At the transition-state theory on optB88-vdW//r2SCAN+rVV10 level, the reaction N-H* + HfCpCl3 → N-Hf(C5H5)Cl2* + HCl (HfCpCl3 = trichloro(cyclopentadienyl)hafnium) on amorphous Si3N4 with surface densities of 4.3 NH2 and 4.3 NH per nm² (1.16 nm² supercell, gas pressure 10 Pa) (remark: r2SCAN+rVV10 missed its lab check on sticking probabilities; its edge-sharing tetrahedra may be unusually reactive; one patch of a glass that a learned potential made; the adsorbed by-product has given its proton to another atom; the slab has a lower form) shows a lg(k_rev/s⁻¹), T = 250 °C of 11.1.
At the transition-state theory on rev-vdW-DF2//r2SCAN+rVV10 level, trichloro(cyclopentadienyl)hafnium adsorbed on a full inhibitor layer of (dimethylamino)trimethylsilane (bound by SiMe3(NMe2) → SiC5H14N* + ½ H2; 1.9 per nm²), less one molecule per cell, on bare Ru(0001) (1.57 nm² cell, gas at 10 Pa) (remark: not checked against measurements; with estimated vibrations) shows a log10 θeq of the intact molecule at 250 °C, neglecting reactions of 0.0.
According to r2SCAN+rVV10, the ligand transfer F* + HCl → Cl* + HF, which hands Cl to a top Hf atom (originally bonded to 5 F and 3 O) on fluorinated monoclinic HfO2(-111), with 18.3 F per nm² (1.31 nm² cell) (remark: the starting site has a lower form; the surface is metastable, as it has a lower form) has a ZPVE correction to the adsorption energy before reaction of 0.06 eV.
At the r²SCAN level, an O atom (bonded to 3 Ga; 2.30 Å from the defect) at interstitial H (charge -1; as a hydroxyl; nearest metals Ga at 2.4 Å, In at 2.5 Å, Ga at 3.0 Å, In at 3.3 Å and Ga at 3.3 Å) in amorphous indium gallium zinc oxide with an atomic ratio of In:Ga:Zn = 1:2:1 (remark: such values missed their lab check; a learned potential made the glass; metals trap two of the electrons, and in HSE06 such forms are almost never as stable as charge +1; includes a lasting rearrangement of the glass) shows a ¹⁷O quadrupolar coupling constant C_Q of 6.08 MHz and an EFG tensor asymmetry of 0.42.
At the CCSD(T)//ωB97X-D3(BJ) level, the dissociative attachment process e + IrI4 → I + IrI3⁻ in the gas phase (remark: not checked against measurements; a ground state's spin is unsure) shows a thermochemical threshold at 0 K of -1.81 eV.
According to PBEsol ΔSCF on r2SCAN geometries, Si on Ga's site next to a vacancy of Zn in InGaZnO4 (P2/m) (Ga and Zn ordered in rows, charge -1, atom: O with 1 Si at 1.65 Å and 2 Zn at 2.00 to 2.04 Å, 1.6 Å from the defect) (remark: such values missed their lab check) has an O 1s XPS chemical shift vs. the equivalent site in the defect-free crystal of 0.23 eV and an O 1s core-level binding energy shift relative to the average over O sites in the perfect crystal of 0.33 eV.
According to r²SCAN, rhenium at the coincidence-lattice interface of molybdenum (110) with the oxygen-terminated (0001) face of α-quartz SiO2 (ground-state solute site, one solute per 1.19 nm² of interface, lattice-matched at 17:6 surface cells with a 4.7° twist, SiO2 strained by -0.9% and -4.3%) (remark: an idealized interface, with no sites tried inside the SiO2; the partner has distorted) has a r_min(Re–Mo) measured from the solute of 2.62 Å, a Re solute charge from Bader analysis of -0.87 e and a Voronoi cell volume of the Re solute of 15.8 Å3.
At the PBEsol level, Al-site W at the [1-10] symmetric tilt Σ3 (111) grain boundary in CsCl-type RuAl (solute concentration at the boundary of 1 atom/0.62 nm²) (remark: not checked against measurements) shows an energy of the solute at its most stable segregation site minus that on a substitutional site in bulk RuAl of 0.61 eV.
According to scalar-relativistic LDA, an isolated system of one neutral beryllium atom and one neutral iodine atom (lowest state found, impact parameter b = 0, vs. Ecm) (remark: not checked against measurements) has a r_min at 1 eV of 1.597 Å, a r_min at 3 eV of 1.521 Å, a r_min at 10 eV of 1.356 Å, a r_min at 30 eV of 1.124 Å, a r_min at 100 eV of 0.825 Å and a r_min at 300 eV of 0.593 Å.
At the HSE06-D3(BJ)//r2SCAN+rVV10 level, the reaction Ru(tmm)(CO)3 → Ru(tmm)(CO)2* + CO (Ru(tmm)(CO)3 = tricarbonyl(trimethylenemethane)ruthenium) at a full inhibitor layer of butanoic acid (bound by nPrCOOH + OH* → C4H7O2* + H2O; 3.4 per nm²) on amorphous SiO2 with 4.1 OH/nm² (lateral cell area: 1.45 nm²) (remark: not checked against measurements; one patch of a glass that a learned potential made; the slab has a lower form) shows an energy of the adsorbed products relative to the separated reactants of 1.32 eV.
At the ωB97X-D3(BJ) level, gaseous Ti(N(CH3)2)(SiH3)Cl2 shows an electric dipole magnitude of 4.06 D.
At the B2GP-PLYP-D3(BJ)//ωB97X-D3(BJ) level, the gas-phase dissociative ionization e⁻ + MoOFCl → MoFCl⁺ + O + 2 e⁻ (remark: not checked against measurements) shows a thermochemical threshold at 0 K of 15.61 eV.